DFT results

Calculations on the reaction O-Hf(NEtMe)3* + H2O2 → O-Hf(NEtMe)2(OOH)* + HNEtMe (co-reactant's ligand exchange; following O-H* + Hf(NEtMe)4 → O-Hf(NEtMe)3* + HNEtMe; the grafted Hf is bonded to one O and one OH of the surface) on α-cristobalite SiO2(101) with 4.9 single silanols per nm² (1.63 nm² cell) with RPBE//r2SCAN+rVV10 (remark: not checked against measurements) yield an adsorption energy of the reactant before it reacts (negative values mean binding) of -0.33 eV, an overall reaction energy, from separated reactants to separated products of -1.23 eV, a reaction energy at the most stable site found, from separated reactants to separated products of -1.40 eV, a reaction energy from separated reactants to adsorbed products, before desorption of -0.62 eV and a desorption energy of the gaseous product of -0.61 eV. With rev-vdW-DF2//r2SCAN+rVV10, we obtain for the etch step (*Si)3Si(OH) + HF(g) → (*Si)2SiF(OH) + *SiH (HF breaking the Si-Si back bond) on slab of Si(111) whose top-layer atoms are each capped with one H (in-plane cell area of 1.15 nm²) (remark: not checked against measurements) a ΔE_ads prior to reaction (< 0 when bound) of -0.42 eV and an E_rxn (product minus isolated reactants) of -0.45 eV.